First-principles data

Q: What does r²SCAN give for S on P's site in zinc-blende AlP (F-43m) (charge +1)?
A: The distance from S to Al (the 4 nearest Al) is 2.44 Å and the stretching force constant between S and Al (the 4 nearest Al) is 2.7 eV/Å².